Computed values

Compound & Space group & Case & Theory & Remark & Result \\
\hline
rock-salt NiH & - & at the r2SCAN equilibrium geometry & r²SCAN + Boltzmann transport with a constant mean free path & this method missed its lab check & ordinary weak-field Hall coefficient at 295 K (negative if electron-like) -0.233 ×10⁻¹⁰ m³/C \\
Pd5InAs & P4/mmm & r2SCAN structure & HSE06 + Boltzmann transport with a constant relaxation time & the same calculation in r2SCAN missed its lab check on Hall coefficients for a constant mean free path; a component's sign depends on the scattering that is assumed & ordinary weak-field Hall coefficient at 295 K (negative if electron-like) (field along a) 2.93 ×10⁻¹⁰ m³/C; ordinary weak-field Hall coefficient at 295 K (negative if electron-like) (field along c) 3.62 ×10⁻¹⁰ m³/C; ordinary weak-field Hall coefficient at 295 K (negative if electron-like) (averaged over directions) 3.16 ×10⁻¹⁰ m³/C \\
Bi2Pd3S2 & No. 12 & r2SCAN-optimized geometry, lattice parameters a > b > c & HSE06 + Boltzmann transport with a constant mean free path & the same calculation in r2SCAN missed its lab check; so anisotropic that a polycrystal's value can lie far from the mean & ordinary weak-field Hall coefficient at 295 K (negative if electron-like) (averaged over directions) 1.77 ×10⁻¹⁰ m³/C \\
Sn6Ru4Y & No. 121 & at the r2SCAN equilibrium geometry & HSE06 + Boltzmann transport with a constant mean free path & the same calculation in r2SCAN missed its lab check & ordinary weak-field Hall coefficient at 295 K (negative if electron-like) (field along a) 4.29 ×10⁻¹⁰ m³/C; ordinary weak-field Hall coefficient at 295 K (negative if electron-like) (field along c) 10.1 ×10⁻¹⁰ m³/C; ordinary weak-field Hall coefficient at 295 K (negative if electron-like) (averaged over directions) 6.21 ×10⁻¹⁰ m³/C \\